r²SCAN+rVV10 run on Bi4GaIn3 in P-43m finished: λ at the reflectance dip = 460 nm, R_min at the reflectivity dip = 49 %
r2SCAN meta-GGA run on BaGe2Zn2 in I4/mmm finished: λ at the reflectance dip = 420 nm, R_min at the reflectivity dip = 48 %
r2SCAN meta-GGA run on GaHf3Pt12 in P4/mmm finished: λ at the reflectance dip = 510 nm, R_min at the reflectivity dip = 53 %
r2SCAN meta-GGA run on AlPd2Ta in P4/mmm finished: λ at the reflectance dip = 420 nm, R_min at the reflectivity dip = 34 %
r2SCAN meta-GGA run on GePdSc2 in Fm-3m finished: λ at the reflectance dip = 470 nm, R_min at the reflectivity dip = 34 %
r2SCAN meta-GGA run on NbNiAs2 in Pnma finished: λ at the reflectance dip = 440 nm, R_min at the reflectivity dip = 43 %
r2SCAN meta-GGA run on BaCa2Ga4 in Immm finished: λ at the reflectance dip = 500 nm, R_min at the reflectivity dip = 40 %
r2SCAN meta-GGA run on CoN in F-43m finished: λ at the reflectance dip = 420 nm, R_min at the reflectivity dip = 59 %
r2SCAN meta-GGA run on C2GeS3Y6 in C2/m finished: λ at the reflectance dip = 430 nm, R_min at the reflectivity dip = 26 %
r2SCAN meta-GGA run on LaMg2Y in Fm-3m finished: λ at the reflectance dip = 480 nm, R_min at the reflectivity dip = 47 %
r2SCAN meta-GGA run on Au2NiSc4Zn in R-3m finished: λ at the reflectance dip = 400 nm, R_min at the reflectivity dip = 33 %
r2SCAN meta-GGA run on AgCoSc2 in P4/mmm finished: λ at the reflectance dip = 520 nm, R_min at the reflectivity dip = 40 %
r2SCAN meta-GGA run on C6Ta5Zr in C2/m finished: λ at the reflectance dip = 420 nm, R_min at the reflectivity dip = 26 %
r2SCAN meta-GGA run on CaZnGa2Al in I-4m2 finished: λ at the reflectance dip = 430 nm, R_min at the reflectivity dip = 53 %
r2SCAN meta-GGA run on AuBi3Zr5 in P63/mcm finished: λ at the reflectance dip = 400 nm, R_min at the reflectivity dip = 40 %
r2SCAN meta-GGA run on MgSn2Y2 in Immm finished: λ at the reflectance dip = 460 nm, R_min at the reflectivity dip = 45 %